Ga2SeS2 [Imm2] was studied in PBEsol, where its volume per atom equals 22.2 Å3/atom. InGaSb2 [Cm] was studied in PBEsol (remark: without LO-TO splitting), where its maximum zone-center phonon frequency (no LO-TO splitting) equals 207 cm⁻¹. Within PET-OMAD-S (machine-learned potential), Au2AgSn2 [P-3m1] (remark: without LO-TO splitting) is found to have a maximum zone-center phonon frequency (no LO-TO splitting) of 149 cm⁻¹. Within PBEsol, Mn2NiPt9 [P-3m1] (+1.6% biaxial strain in the (0001) plane) is found to have a cell parameter a of 5.540 Å, a unit-cell parameter c of 6.602 Å, a mass per unit volume of 18.21 g/cm³, an average nearest-neighbor distance of 2.709 Å, a distance from nickel to the closest atom in its first coordination shell of 2.710 Å and a d_max from Ni to its first coordination shell of 2.770 Å.